Compound, Case, Functional, Bader partial charge of the reacting gallium atom at the transition state [e]
GaN(10-10) surface without adsorbates, "reaction NH2N(CH3)2(g) → NH2* + N(CH3)2* (dissociative adsorption; NH2 goes to the N atom and N(CH3)2 to the Ga atom) at two top atoms that surface each other across a trough (bare Ga and bare N), periodic surface cell, 1.32 nm²", r2SCAN+rVV10, 1.72